crystal  system  theory  remark  median log10 gas permeability over 5 cells (mol·m⁻¹·s⁻¹·Pa⁻¹, dilute limit, 200 °C)  median log10 gas permeability over 5 cells (mol·m⁻¹·s⁻¹·Pa⁻¹, dilute limit, 400 °C)  median log10 gas permeability over 5 cells (mol·m⁻¹·s⁻¹·Pa⁻¹, dilute limit, 900 °C)
low-density SiO2 glass  one NH3 molecule  transition-state theory on rev-vdW-DF2 on r²SCAN+rVV10 geometries  not checked against measurements; the glass is a bond-switching model; uncertain by an order of magnitude or more; a real film may be far more permeable; in some cells the top is approximate, as no saddle converged, or what the saddle joins is unconfirmed, or a lower path may be missing, or one of the path's saddles is unconfirmed, so the barrier may be too low  -14.5  -14.4  -14.2